Compound & Space group & Method & Average volume per atom [Å^3/atom] \\
\hline
Al$_4$LiY & P$\bar{3}$m1, trigonal & PBEsol & 19 \\
K$_2$RbS$_6$Sc$_3$ & Cm, monoclinic & r2SCAN & 24 \\